an O vacancy near the interface of SiO2 on Si(001) (model 3), 5.6 Å into the amorphous SiO2 from interface 1, at a site bonded to 2 Si; HISS (remark: one site in one model; not converged with the cell's size; the same calculation in HSE06 missed its lab check); effective correlation energy U_eff at charge state +1 -1.54 eV
nitrogen-on-oxygen substitutional defect in InGaZnO4 (amorphous, low density, 4.75 g/cm³), O site with Ga–O = 1.82 Å and In–O = 2.06, 2.11 Å before defect formation; HISS (remark: a learned potential made the glass; not checked against measurements, and a related check on crystals missed; a single hole may be bound too weakly; one site in one model); effective correlation energy U 1.02 eV
Si substituting for C close to the interface of SiO2 with the polar 4H-SiC surfaces, depth 3.0 Å in 4H-SiC from interface 2, C-face (000-1) 4H-SiC/SiO2, 4-fold Si-coordinated site; HISS (remark: one site in one model; includes a wider rearrangement of the stack; the same calculation in HSE06 missed its lab check); effective correlation energy U_eff at charge state +1 0.41 eV
a Ga vacancy near the interface of Al2O3 on GaN(0001), 4.2 Å into the GaN from interface 2, the N face, (000-1), of GaN against Al2O3, at a site bonded to 4 N; r2SCAN (remark: one site in one model; the defect moves or rebonds away from this site; includes a wider rearrangement of the stack; not converged with the cell's size; a broken-symmetry spin state; the same calculation in HSE06 missed its lab check); effective correlation energy U_eff at charge state +2 -0.50 eV; effective correlation energy U_eff at charge state +1 -0.11 eV
interstitial H near the interface of SiO2 with GaN of either polarity, interface 2: SiO2 on the (000-1) N-terminated face of GaN, site 2.2 Å into the GaN, bonded to 1 N at q = +1, to 3 Ga at q = -1; r2SCAN (remark: one site in one model; the same calculation in HSE06 missed its lab check); effective correlation energy U_eff at charge state 0 -2.53 eV
interstitial H near the interface of Si3N4 on the polar faces of Al0.25Ga0.75N, 5.8 Å into the Al0.25Ga0.75N from interface 2, the N face, (000-1), of Al0.25Ga0.75N against Si3N4, bonded to 1 N at charge +1, bonded to 3 Al at charge -1; HISS (remark: one site in one model; the H stays a proton, with its electrons on the stack's own atoms; its depth differs with its charge; the same calculation in HSE06 missed its lab check); effective correlation energy U_eff at charge state 0 -2.91 eV
interstitial O2 molecule in amorphous In-Ga-Zn oxide (In:Ga:Zn = 3:1:1), void-adjacent site where it sits as triplet O2 in charge state 0, neither O bonded to a metal; HSE06 (remark: a learned potential made the glass; not checked against measurements, and a related check on crystals missed; one site in one model); effective correlation energy U 0.56 eV
an interstitial O2 molecule in amorphous In-Ga-Zn oxide (In:Ga:Zn = 1:4:1), at a site beside a void where it rests at charge 0 as a triplet O2 molecule, with O bonded to no metal, and O bonded to In at 2.62 Å; HSE06 (relaxed in HSE06) (remark: a learned potential made the glass; not checked against measurements, and a related check on crystals missed; one site in one model; includes a lasting rearrangement of the glass); effective correlation energy U 0.43 eV